formula & case & method & remark & ¹⁷O quadrupolar coupling constant C_Q [MHz] \\
\hline
non-crystalline InGaZnO4 & O atom (bonded to 2 In and 1 Ga; 2.88 Å from the defect) at interstitial H (charge -1; as H on metal; nearest metals Zn at 1.7 Å, In at 1.9 Å, Zn at 2.4 Å, In at 3.1 Å and Ga at 3.5 Å) & LAK on r²SCAN geometries & such values missed their lab check; a learned potential made the glass; usually not the lowest form at this charge & 3.98 \\